With vdW-DF-cx, we obtain for HfSSe in No. 156 (remark: doubtful: it includes the strain energy of another functional's geometry) an E$_{form}$ of -1.6 eV per atom.
Calculations on Mn$_8$Ru$_4$SiGe$_3$ in No. 215 with SevenNet-l3i5 (machine-learned potential) yield an E$_{form}$ of -0.3 eV per atom.
Calculations on Sr$_3$Ta$_2$NbO$_9$ in No. 164 with PW91 (remark: doubtful: it includes the strain energy of another functional's geometry) yield an E$_{form}$ of -2.9 eV per atom.
Calculations on AgAlSeS in No. 24 with PBEsol yield an E$_{form}$ of -0.7 eV per atom.
With r2SCAN+D3(BJ), we obtain for SnPtS$_2$Se$_2$ in No. 44 an E$_{form}$ of -0.5 eV per atom.
Calculations on WMoSi$_4$ in No. 65 with PBEsol (remark: doubtful: it includes the strain energy of another functional's geometry) yield an E$_{form}$ of -0.5 eV per atom.
With LDA, we obtain for PdNiGeSi in Pmn21 (remark: doubtful: it includes the strain energy of another functional's geometry) an E$_{form}$ of -0.4 eV per atom.
Calculations on TiHf$_2$NbO$_8$ in No. 47 with PBEsol yield an E$_{form}$ of -3.1 eV per atom.
With PBEsol, we obtain for a sheet of Mo3ReS5Te3 in Cm (1 layer) (remark: doubtful: it includes the strain energy of another functional's geometry) an E$_{form}$ of -0.5 eV per atom.
Calculations on Bi2Sb2Se3Te3 in Cm with r2SCAN+rVV10 (remark: doubtful: it includes the strain energy of another functional's geometry) yield an E$_{form}$ of -0.3 eV per atom.
Calculations on ZrTiGeSi$_3$ in No. 5 with PBE yield an E$_{form}$ of -0.5 eV per atom.
Calculations on Ge4SSe3 in Pm with r²SCAN (remark: doubtful: it includes the strain energy of another functional's geometry) yield an E$_{form}$ of -0.2 eV per atom.
With PBEsol, we obtain for Hf$_3$TaNb$_2$N$_6$ in No. 156 (remark: doubtful: it includes the strain energy of another functional's geometry) an E$_{form}$ of -1.6 eV per atom.
Calculations on rhombohedral BiAlO3 in R3c with LDA (remark: doubtful: it includes the strain energy of another functional's geometry) yield an E$_{form}$ of -2.4 eV per atom.
Calculations on HfTiN$_2$ in No. 187 with PBEsol yield an E$_{form}$ of -1.9 eV per atom.
Calculations on Hf$_3$ZrAl$_4$N$_8$ in No. 164 with PBE yield an E$_{form}$ of -1.2 eV per atom.
With r²SCAN, we obtain for Pb$_2$Ge$_2$Se$_3$Te$_3$ in No. 8 (remark: doubtful: it includes the strain energy of another functional's geometry) an E$_{form}$ of -0.1 eV per atom.
Calculations on LiSbSe$_2$ in No. 8 with PBE (remark: doubtful: it includes the strain energy of another functional's geometry) yield an E$_{form}$ of -0.6 eV per atom.
With LDA, we obtain for PbSnSe2 in R-3m (remark: doubtful: it includes the strain energy of another functional's geometry) an E$_{form}$ of -0.5 eV per atom.
Calculations on TaVMo8Ge3Si3 in C2 with r2SCAN+rVV10 (remark: doubtful: it includes the strain energy of another functional's geometry) yield an E$_{form}$ of -0.3 eV per atom.
Calculations on HfTi$_4$S$_5$Se$_5$ in No. 156 with PBE+D3(BJ) yield an E$_{form}$ of -1.3 eV per atom.
Calculations on SnGeSi6O16 in C2 with PBEsol yield an E$_{form}$ of -2.5 eV per atom.
With PBE+D3(BJ), we obtain for Na2Li2B2O5 in P1 (remark: doubtful: it includes the strain energy of another functional's geometry) an E$_{form}$ of -2.2 eV per atom.
With PET-OMat-S (machine-learned potential), we obtain for a sheet of ZrTiSe4 in P2/m (1 layer) (remark: doubtful: it includes the strain energy of another functional's geometry) an E$_{form}$ of -1.2 eV per atom.
With MACE-MPA-0 (machine-learned potential), we obtain for Hf$_3$TiO$_8$ in No. 121 an E$_{form}$ of -3.6 eV per atom.
With PET-MAD-S 1.6 (machine-learned potential), we obtain for HfPtSe$_2$Te$_2$ in No. 6 (remark: doubtful: it includes the strain energy of another functional's geometry) an E$_{form}$ of -0.7 eV per atom.
Calculations on Rh$_2$CoNiTi$_4$ in No. 123 with PBEsol yield an E$_{form}$ of -0.5 eV per atom.
With PBE+D3(BJ), we obtain for Al3In2As3Sb2 in Cm (remark: doubtful: it includes the strain energy of another functional's geometry) an E$_{form}$ of -0.2 eV per atom.
Calculations on CdIn$_2$SeS$_3$ in No. 1 with rSCAN (remark: doubtful: it includes the strain energy of another functional's geometry) yield an E$_{form}$ of -0.8 eV per atom.
With LAK, we obtain for ZrPdTe$_4$ in No. 12 (remark: doubtful: it includes the strain energy of another functional's geometry) an E$_{form}$ of -0.4 eV per atom.
Calculations on TiRu$_2$GeO$_8$ in No. 71 with PBEsol (remark: doubtful) yield an E$_{form}$ of -1.7 eV per atom.
With rev-vdW-DF2, we obtain for a 2D sheet of GST124 in No. 160 (1L) an E$_{form}$ of -0.1 eV per atom.